Simulation summary

| compound | case | functional | remark | interlayer C-mode frequency (rigid-layer approximation) [cm⁻¹] | ω$_{LBM}$ (rigid layers) [cm⁻¹] |
|---|---|---|---|---|---|
| bilayer of SnSSe (S-Sn-Se from the bottom) on SnSSe (Se-Sn-S from the bottom) in AcB CbA stacking | sites lettered from the bottom, anions in capitals | rev-vdW-DF2 | not checked against measurements | 14.8 | 28.9 |
| two-layer MgBr$_2$ slab with parallel orientation and AbC-AbC stacking order | sites lettered from the bottom, anions in capitals | optB86b-vdW | not checked against measurements | 15.2 | 31.7 |
| bilayer of H-MoSTe (S-Mo-Te from the bottom) on H-MoSTe (Te-Mo-S from the bottom) in AbA BaB stacking | sites lettered from the bottom, anions in capitals | rev-vdW-DF2 | not checked against measurements | 15.0 | 32.5 |
| a bilayer of GaSe-type GaInSe2 (Se-Ga-In-Se from the bottom) on GaSe-type GaInSe2 (Se-In-Ga-Se from the bottom) in AbbA CbbC stacking | sites lettered from the bottom, anions in capitals | optB86b-vdW | not checked against measurements | 15.1 | 22.9 |
| a bilayer of α-In2Se3-type Al2Se3 (fourfold side down) on α-In2Se3-type Al2Se3 (fourfold side up) in AcBbA BaAcB stacking | sites lettered from the bottom, anions in capitals | rev-vdW-DF2 | not checked against measurements | 12.5 | 26.3 |